First-principles data

4H-CSi, Ta interstitial (Ta_i), 4H polytype, charge 0, spin 1/2, about C3v symmetry, nucleus: Ta with 6 C at 2.19 to 2.36 Å and 6 Si at 2.25 to 2.48 Å, part of the defect and with the most spin | r²SCAN on HSE06 geometries (remark: transition-metal guests' couplings missed their lab check; the orbital term is left out, and may be large; the isotropic part lacks core polarization; in a test radical the isotropic part was over 25% off the all-electron value) | ¹⁸¹Ta anisotropic hyperfine parameter b (A∥ = a + 2b): 26.0 MHz
β-Si3N4 in P63/m, interstitial Ta, charge +3, spin 1, about S6 symmetry, nucleus: Ta with 6 N at 2.34 Å, part of the defect and with the most spin | DD-PBE0 on HSE06 geometries (remark: transition-metal guests' couplings missed their lab check; the orbital term is left out, and may be large; the isotropic part lacks core polarization) | ¹⁸¹Ta anisotropic hyperfine parameter b (A∥ = a + 2b): -0.17 MHz